Computed values

ordered Hf0.5Ti0.5B [Pmn21, orthorhombic], (100) slab, 4.7 Å thick layer; DFT-PBEsol; work function φ 3.7 eV
Sn4Ni3 [C2/m, monoclinic], (001) slab, 10.2 Å thick layer; DFT (LDA); work function φ 4.5 eV